DFT results

a C54 TiGe₂(010) slab (10.7 Å thick film) was studied in GGA-PBEsol, where its mean distance to the nearest neighbour equals 2.595 Å, its distance between the film's outermost nuclei equals 9.723 Å and its shortest distance between two atoms equals 2.554 Å. The (11-20) surface of AgIn (space group P3m1) (6.2 Å film) was studied in GGA-PBEsol, where its mean distance to the nearest neighbour equals 2.776 Å, its distance between the film's outermost nuclei equals 5.213 Å and its shortest distance between two atoms equals 2.744 Å. a Ni₂LaSi(11-20) slab (space group R-3m) (4.0 Å thick film) was studied in GGA-PBEsol, where its mean distance to the nearest neighbour equals 2.406 Å, its distance between the film's outermost nuclei equals 1.978 Å and its shortest distance between two atoms equals 2.240 Å. Within GGA-PBEsol, the (100) surface of SrPtGe3 (space group I4mm) (9.0 Å film) is found to have a mean distance to the nearest neighbour of 2.630 Å, a distance between the film's outermost nuclei of 7.044 Å and a shortest distance between two atoms of 2.423 Å. a Cr₂WSi₆(001) slab (space group C222) (12.8 Å thick film) was studied in GGA-PBEsol (remark: doubtful), where its mean distance to the nearest neighbour equals 2.432 Å, its distance between the film's outermost nuclei equals 10.88 Å and its shortest distance between two atoms equals 2.347 Å. Within r2SCAN+D3(BJ), a sheet of Sn2SSe2Te (space group Pm) (2 layers) is found to have a mean distance to the nearest neighbour of 2.683 Å, a height between the outermost atoms of 9.794 Å and a mean spacing of the layers of 6.393 Å. Within GGA-PBE, a Cd₃F₂Br₄(100) slab (space group I4/mmm) (4.1 Å thick film) is found to have a mean distance to the nearest neighbour of 2.419 Å, a distance between the film's outermost nuclei of 3.685 Å and a shortest distance between two atoms of 1.959 Å. Within GGA-PBEsol, a CoB(001) slab (space group Pnma) (5.8 Å thick film) is found to have a mean distance to the nearest neighbour of 1.886 Å, a distance between the film's outermost nuclei of 4.574 Å and a shortest distance between two atoms of 1.725 Å. Within PBE+D3(BJ), an ultrathin sheet of InSbSe₃ (space group R3m) (2L) is found to have a mean distance to the nearest neighbour of 2.766 Å, a height between the outermost atoms of 15.85 Å and a mean spacing of the layers of 9.276 Å. a MnP(100) slab (space group Pnma) (10.3 Å thick film) was studied in GGA-PBEsol, where its mean distance to the nearest neighbour equals 2.254 Å, its distance between the film's outermost nuclei equals 9.531 Å and its shortest distance between two atoms equals 2.242 Å. Within GGA-PBEsol, an IrTaSi(010) slab (space group Pnma) (7.6 Å thick film) is found to have a mean distance to the nearest neighbour of 2.456 Å, a distance between the film's outermost nuclei of 6.054 Å and a shortest distance between two atoms of 2.334 Å. a Ti₂AlKO₆(110) slab (space group Amm2) (6.4 Å thick film) was studied in GGA-PBEsol, where its mean distance to the nearest neighbour equals 1.837 Å, its distance between the film's outermost nuclei equals 5.372 Å and its shortest distance between two atoms equals 1.684 Å. Within PBE+D3(BJ), an ultrathin sheet of CdI2-type HfS₂ (4L) is found to have a mean distance to the nearest neighbour of 2.537 Å, a height between the outermost atoms of 20.19 Å and a mean spacing of the layers of 5.761 Å. a Pb₃S₂Se(110) slab (space group I4/mmm) (9.1 Å thick film) was studied in GGA-PBE, where its mean distance to the nearest neighbour equals 2.943 Å, its distance between the film's outermost nuclei equals 6.138 Å and its shortest distance between two atoms equals 2.881 Å. Within rev-vdW-DF2, a sheet of PbSiCSn (space group Pmm2) (1 layer) is found to have a mean distance to the nearest neighbour of 2.207 Å, a height between the outermost atoms of 4.788 Å, a lattice constant a of 3.117 Å and a lattice constant b of 3.424 Å. a RhMo(11-20) slab (space group P-6m2) (8.2 Å thick film) was studied in GGA-PBEsol, where its mean distance to the nearest neighbour equals 2.603 Å, its distance between the film's outermost nuclei equals 6.708 Å and its shortest distance between two atoms equals 2.556 Å. Within r2SCAN+D3(BJ), an ultrathin sheet of In₄Se₃S (space group C2/m) (1L nanosheet) is found to have a mean distance to the nearest neighbour of 2.600 Å, a height between the outermost atoms of 5.378 Å, a lattice constant a of 3.978 Å and a lattice constant b of 6.884 Å. Within GGA-PBE, a WTa₂CN₂(010) slab (space group Amm2) (4.6 Å thick film) is found to have a mean distance to the nearest neighbour of 2.006 Å, a distance between the film's outermost nuclei of 3.494 Å and a shortest distance between two atoms of 1.980 Å. Within DFT-LDA, a TiGeSi(010) slab (space group Fdd2) (4.3 Å thick film) is found to have a mean distance to the nearest neighbour of 2.468 Å, a distance between the film's outermost nuclei of 2.635 Å and a shortest distance between two atoms of 2.449 Å. The (001) surface of bcc Fe (space group Im-3m) (5.7 Å film) was studied in GGA-PBE, where its mean distance to the nearest neighbour equals 2.440 Å, its distance between the film's outermost nuclei equals 4.292 Å and its shortest distance between two atoms equals 2.440 Å. The (001) surface of orthorhombic LaInO3 (space group Pnma) (5.8 Å film) was studied in GGA-PBE, where its mean distance to the nearest neighbour equals 2.145 Å, its distance between the film's outermost nuclei equals 4.607 Å and its shortest distance between two atoms equals 2.046 Å. A (100) film of Pd2GaSb (about 7 Å thick (on the ordered crystal's own axes), with Bi for the outermost Sb) was studied in GGA-PBEsol, where its mean distance to the nearest neighbour equals 2.532 Å, its height between the outermost atoms equals 6.339 Å and its distance from a replaced site to the nearest atom of the rest of the film equals 2.742 Å. A slab cut parallel to the (100) plane of ZrO₂ (thickness of about 8 Å, with substitution of the outermost O by Se) was studied in GGA-PBEsol, where its mean distance to the nearest neighbour equals 2.334 Å, its height between the outermost atoms equals 7.781 Å and its distance from a replaced site to the nearest atom of the rest of the film equals 2.884 Å. Within GGA-PBE, a PdHfSi(001) slab (space group Pnma) (11.4 Å thick film) is found to have a mean distance to the nearest neighbour of 2.582 Å, a distance between the film's outermost nuclei of 10.01 Å and a shortest distance between two atoms of 2.470 Å. The (100) surface of Pb2SSe (space group P4/nmm) (4.3 Å film) was studied in GGA-PBEsol, where its mean distance to the nearest neighbour equals 2.757 Å, its distance between the film's outermost nuclei equals 2.135 Å and its shortest distance between two atoms equals 2.707 Å. an Al₃Hf₂(100) slab (space group Fdd2) (4.7 Å thick film) was studied in r2SCAN meta-GGA, where its mean distance to the nearest neighbour equals 2.805 Å, its distance between the film's outermost nuclei equals 3.279 Å and its shortest distance between two atoms equals 2.779 Å. a PdNbSi(001) slab (space group Pnma) (11.2 Å thick film) was studied in GGA-PBE, where its mean distance to the nearest neighbour equals 2.527 Å, its distance between the film's outermost nuclei equals 9.671 Å and its shortest distance between two atoms equals 2.429 Å. a NiCo(11-20) slab (space group P-6m2) (7.3 Å thick film) was studied in GGA-PBEsol, where its mean distance to the nearest neighbour equals 2.370 Å, its distance between the film's outermost nuclei equals 5.983 Å and its shortest distance between two atoms equals 2.354 Å. an Ag₂Se(100) slab (space group Cmcm) (4.5 Å thick film) was studied in DFT-LDA, where its mean distance to the nearest neighbour equals 2.454 Å, its distance between the film's outermost nuclei equals 3.679 Å and its shortest distance between two atoms equals 2.437 Å. A sheet of Sn3S2Se4 (space group C2/m) (2 layers) was studied in PBE+D3(BJ), where its mean distance to the nearest neighbour equals 2.652 Å, its height between the outermost atoms equals 9.234 Å and its mean spacing of the layers equals 5.976 Å. A sheet of FeBiSbTe4 (space group R3m) (1 layer) was studied in rev-vdW-DF2, where its mean distance to the nearest neighbour equals 2.927 Å, its height between the outermost atoms equals 10.72 Å and its lattice constant a equals 4.204 Å. Within GGA-PBEsol, a slab cut parallel to the (0001) plane of Cd₃Sc (thickness of about 10 Å, with substitution of the outermost Cd by Zn) is found to have a mean distance to the nearest neighbour of 2.810 Å, a height between the outermost atoms of 7.013 Å and a distance from a replaced site to the nearest atom of the rest of the film of 2.881 Å.